First-principles data

CrAlSi [Fdd2] | DFT-r2SCAN | computed band gap: 0.00 eV
KLiZrO<sub>3</sub> [Cmcm] | DFT-HSE06 | computed band gap: 5.27 eV
Ca<sub>4</sub>C<sub>3</sub>S [P1] | DFT-r2SCAN | computed band gap: 0.00 eV
C₃H₁₀CdNO₇P [Cc] | DFT-HSE06 | computed band gap: 6.50 eV
Rh<sub>6</sub>Zn<sub>5</sub>Ga [Cmmm] | DFT-r2SCAN | computed band gap: 0.00 eV
magnesium disulfate (MgS<sub>2</sub>O<sub>7</sub>) [P-1] | DFT-HSE06 | computed band gap: 7.87 eV
lutetium scandium oxide (LuScO<sub>3</sub>) [Pnma] | DFT-HSE06 | computed band gap: 6.41 eV
Ba<sub>6</sub>PdAu<sub>2</sub> [P2<sub>1</sub>/c] | DFT-r2SCAN | computed band gap: 0.00 eV